We ran r2SCAN with HSE06 band edges on Pd_Ga in Al1 Ga3 P4 (P-43m, cubic) (alloy with an ordered atomic arrangement) (remark: less sure for a partly filled d or f shell; a charge may not be stable) and found that its (-2/-3) CTL above the VBM is 2.17 eV and its (-2/-3) CTL below the CBM is 0.12 eV. We ran hybrid DFT (HSE06) on the Li_i–Mg_Si center in quartz (SiO2) (P3221, trigonal) (spin-polarized, total moment 1 μB at charge state 0 and 0 μB at charge state -1) and found that its (0/-1) CTL above the VBM is 2.00 eV and its (0/-1) CTL below the CBM is 5.82 eV. We ran DD-RSH-CAM + a hydrogenic model with r2SCAN's band mass on Te_As in Al4 As1 Sb3 (P-43m, cubic) (alloy with an ordered atomic arrangement) (remark: spin-orbit coupling matters here, and is left out; this method missed its lab check) and found that its (+1/0) CTL above the VBM is 1.45 eV and its (+1/0) CTL below the CBM is 0.02 eV. We ran DFT (r2SCAN) on Co interstitial in a-Ge2As3Se5 (average of the lowest-energy sites of the cells) (remark: not checked against measurements; a learned potential made the glass; the guest binds to a flaw of the glass in some cells; charge or spin leaves the guest in some cells; inside a band) and found that its (+3/+2) CTL above the VBM is -0.52 eV. When Fe_Sn in rutile SnO2 (lowest-energy configuration for each charge state) is calculated with hybrid DFT (HSE06) (remark: not checked against measurements), the (0/-1) CTL above the VBM is 0.98 eV, the pressure dependence of the (0/-1) level above EV, d(ET − EV)/dP is 19 meV/GPa and the pressure coefficient of the (0/-1) transition level relative to the conduction band, as depth below the CBM is 36 meV/GPa. We ran DFT (r2SCAN) on the Mg_B–C_B center in c-BN (lowest-energy configuration for each charge state) (remark: one charge would lose its carrier to a band; not checked against measurements) and found that its (+1/0) CTL above the VBM is -0.19 eV, its pressure dependence of the (+1/0) level above EV, d(ET − EV)/dP is 0 meV/GPa and its pressure coefficient of the (+1/0) transition level relative to the conduction band, as depth below the CBM is 3 meV/GPa. When Ge_Zn in zinc blende ZnSe (spin-polarized, total moment 1 μB at charge state +1 and 0 μB at charge state 0) is calculated with hybrid DFT (HSE06), the (+1/0) CTL above the VBM is 1.30 eV and the (+1/0) CTL below the CBM is 1.12 eV. We ran hybrid DFT (HSE06) on N on O's site next to Si on Hf's site in HfSiO4 (I41/amd) (in its lowest form at each charge) (remark: not checked against measurements) and found that its (0/-1) CTL above the VBM is 2.49 eV, its pressure dependence of the (0/-1) level above EV, d(ET − EV)/dP is 35 meV/GPa and its pressure coefficient of the (0/-1) transition level relative to the conduction band, as depth below the CBM is -11 meV/GPa. We ran DD-RSH-CAM on O_i in Ge4 S1 Se3 (P-1, triclinic) (alloy with an ordered atomic arrangement) (remark: a lower state may be missing; this method missed its lab check) and found that its (0/-2) CTL above the VBM is 1.06 eV and its (0/-2) CTL below the CBM is 0.35 eV. When Er on Ti's site in anatase TiO2 (I41/amd) is calculated with hybrid DFT (HSE06) (remark: the carriers may be the host's own; a charge may not be stable; the host's gap is unsure; not checked against measurements; 4f levels left out), the (+3/+1) CTL above the VBM is 0.64 eV and the (+3/+1) CTL below the CBM is 3.03 eV. We ran hybrid DFT (HSE06) on the Te_Si–Ga_Si center in diamond cubic Si (Fd-3m, cubic) (spin-polarized, total moment 0 μB at charge state +1 and 1 μB at charge state 0) (remark: depends on the cell's size) and found that its (+1/0) CTL above the VBM is 1.08 eV and its (+1/0) CTL below the CBM is 0.06 eV. When W_i in alpha-Al2O3 (spin-polarized, total moment 0 μB at charge state 0 and 1 μB at charge state -1) is calculated with hybrid DFT (HSE06) (remark: one charge is never the lowest (negative U)), the (0/-1) CTL above the VBM is 7.38 eV and the (0/-1) CTL below the CBM is 0.73 eV. We ran DD-r2SCAN on Al on Hf's site next to Ti on Hf's site in HfO2 (Pca21) (in its lowest form at each charge) (remark: the pair may not be bound; its two charges lie on unlike sites or axes; not checked against measurements) and found that its (-1/-2) CTL above the VBM is 4.36 eV, its pressure dependence of the (-1/-2) level above EV, d(ET − EV)/dP is 28 meV/GPa and its pressure coefficient of the (-1/-2) transition level relative to the conduction band, as depth below the CBM is -17 meV/GPa. When an extra Ni atom in fluorosilicate glass (SiOF) with 7% F (mean over cells' lowest sites) is calculated with r2SCAN+rVV10 on r2SCAN geometries (remark: not checked against measurements; the glass is a bond-switching model), the (+2/+1) CTL above the VBM is 1.50 eV, the (+1/0) CTL above the VBM is 4.16 eV and the (0/-1) CTL above the VBM is 4.60 eV. We ran hybrid DFT (HSE06) on F on O's site next to Sc on Mg's site in MgO (Fm-3m) (in its lowest form at each charge) (remark: the spin is unsure; not checked against measurements) and found that its (+1/0) CTL above the VBM is 6.39 eV, its pressure dependence of the (+1/0) level above EV, d(ET − EV)/dP is 32 meV/GPa and its pressure coefficient of the (+1/0) transition level relative to the conduction band, as depth below the CBM is 32 meV/GPa. When the H_i–F_N center in wurtzite GaN (spin-polarized, total moment 0 μB at charge state +3 and 1 μB at charge state +2) is calculated with HISS (remark: one charge is never the lowest (negative U); the pair isn't bound at some charges; this method missed its lab check), the (+3/+2) CTL above the VBM is 3.07 eV and the (+3/+2) CTL below the CBM is 0.99 eV.